cubic yttrium oxide (space group Ia-3), Y-site vacancy next to a N atom occupying an O lattice site, charge -1, spin 1/2, on the Y site with 6 O at a mean 2.28 Å, about C1 symmetry, nucleus: Y with 5 O at 2.25 to 2.30 Å and 1 N at 2.41 Å, 2.41 Å from the atom with the most spin by HSE06 hybrid DFT (remark: this charge is never the stable one; the isotropic part lacks core polarization) → isotropic ⁸⁹Y hyperfine coupling a 5.32 MHz, axial ⁸⁹Y hyperfine coupling b (A∥ = a + 2b) -0.73 MHz